Nd2Te3O12 (P-3m1) by DFT-r2SCAN -> enthalpy of formation -1.9 eV atom⁻¹
Mg₄As₂Te (R3̄m, #166) by DFT-r2SCAN -> enthalpy of formation -0.7 eV atom⁻¹